{"formula": "CuSeO₄·H₂O", "sg": "P-1, #2", "xc": "DFT (r2SCAN)", "bulk-to-shear modulus ratio": 1.61, "P-wave velocity V_P [km/s]": 4.43, "shear-wave speed c_s [km/s]": 2.58, "Debye-averaged speed of sound [km/s]": 2.87, "T_D [K]": 387, "κ_L,min [W/m-K]": 1.1}
{"formula": "LaCu₂Si₂", "sg": "I4/mmm, #139", "xc": "DFT (r2SCAN)", "volume-normalized absorption cross section of a small nanosphere in water (400–700 nm) [μm²/μm³]": 15, "volume-normalized absorption cross section of a small nanosphere in water (700–1350 nm) [μm²/μm³]": 6.9}